Task: estimate the PET-OMat-S (machine-learned potential) result for Pb2Sn2SeTe3 in R-3m.
Answer: enthalpy of formation -0.4 eV atom⁻¹